Computed values

Compound; Space group; Case; Functional; Remark; Result
Ag2Pt3Ba; P6/mmm, #191; -; DFT (PBEsol); -; "density of states within about 0.2 eV of the Fermi level 0.352 states/eV per atom; shear modulus (Hill average) 56.88 GPa; Young's modulus (Hill average) 149.4 GPa; elastic constant C11 207.4 GPa; elastic constant C12 93.81 GPa; elastic constant C13 86.54 GPa"
InAl2Co3Ir3Sc3; Imm2, #44; -; vdW-DF3-opt1; -; volume 14.5 Å³/atom
ZnAu2Cu; I-4m2, #119; -; WC; -; "density of states within about 0.2 eV of the Fermi level 0.299 states/eV per atom; mean Fermi velocity 11.15 10⁵ m/s"
CdZr3N; Pmmm; -; DFT (LDA); -; density of states within about 0.2 eV of the Fermi level 0.666 states/eV per atom
KAsTe2; R3m; -; LAK; -; hole mass (harmonic mean over directions) 0.797 m_e
ZnNb4SiC2; P-6m2, #187; -; N12; -; volume 13.9 Å³/atom
SiCl3; R-3, #148; at 4 GPa; rVV10; -; volume 23.1 Å³/atom
AgSb; P21/m, #11; -; optB88-vdW; -; volume 22.9 Å³/atom
Al2Ga3P4As; R3m, #160; -; AM05; doubtful: it includes the strain energy of another functional's geometry; formation energy -0.43 eV/atom
Zn2MoTa3C2; P3m1, #156; -; DFT (PBEsol); -; bulk modulus 196 GPa
Au3AsTe4; I-42m; -; hybrid DFT (HSE06); -; density of states within about 0.2 eV of the Fermi level 0.224 states/eV per atom
MgZn5O6; P-3m1; at 3 GPa; DFT (r2SCAN); -; calculated smallest direct gap 2.058 eV